Compound	System	Functional	Remark	Result
fluorinated monoclinic HfO2(-111) surface (18.3 F/nm²)	surface Hf atom (bonded to 4 F and O, and to 2 N of the adsorbate; 0.1 Å below the adsorbate-free surface's top heavy atom) beside intact adsorbed SiH(NMe2)3, adsorbate coverage of 0.76 per nm²	PBEsol ΔSCF on r2SCAN+rVV10 geometries	its lab check passed, but had no case like this; the surface is metastable, as it has a lower form; a bond of the surface opens; less sure for a transition metal in a compound	Hf 4f7/2 BE shift from the substrate signal 1.05 eV
F-terminated α-cristobalite SiO2(101) (4.9 F/nm²)	Hf atom (bonded to 4 N, and to F of the surface) of intact adsorbed Hf(NEtMe)4, adsorbate coverage of 0.61 per nm²	PBEsol ΔSCF on r2SCAN+rVV10 geometries	not checked against measurements; less sure for a transition metal in a compound	Hf 4f7/2 XPS chemical shift vs. Hf bonded to 4 N in TEMAHf vapor 1.12 eV
hydroxylated monoclinic ZrO2 (-111) facet with 4.5 μ-OH groups per nm²	Hf atom (bonded to 4 F, and to 2 O of the surface) of intact adsorbed HfF4, adsorbate coverage of 0.75 per nm²	r2SCAN ΔSCF on r2SCAN+rVV10 geometries	not checked against measurements; a bond of the surface opens; less sure for a transition metal in a compound	Hf 4f7/2 binding energy shift relative to Hf bonded to 4 F in gas-phase HfF4 -3.11 eV; initial-state contribution to the Hf 4f7/2 core-level shift relative to Hf bonded to 4 F in gas-phase HfF4 -1.21 eV; screening contribution to the Hf 4f7/2 binding energy shift with respect to Hf bound to 4 F atoms in gaseous HfF4 -1.90 eV